Calculated properties

r²SCAN run on a-InGaO (In:Ga = 2:1), Ga atom (bonded to 5 O; 2.47 Å from the defect) at interstitial H (charge +1; as a hydroxyl; nearest metals Ga at 2.2 Å, Ga at 2.5 Å, In at 2.7 Å, In at 2.8 Å and Ga at 2.8 Å) (remark: such values missed their lab check; a learned potential made the glass) finished: quadrupole coupling C_Q of ⁷¹Ga = 20.4 MHz, field-gradient asymmetry η = 0.48
HSE06 ΔSCF on r²SCAN+rVV10 geometries run on TiO2(110) (rutile, clean surface), C atom (in C2H5Zn; bonded to 3 H and C) of the adsorbed product of the step ZnEt2 → ZnEt* + Et*, surface concentration Γ = 0.87 nm⁻² (remark: not checked against measurements; the product may have lower forms) finished: core-level C 1s binding-energy shift (relative to C bonded to 3 H and C in gaseous ZnEt2) = -0.24 eV